First-principles data

formula & space group & theory & E_f [eV/atom] \\
\hline
trigonal ordered Ta0.5Nb0.5Co2 & P-3m1 & PBE & -0.19 \\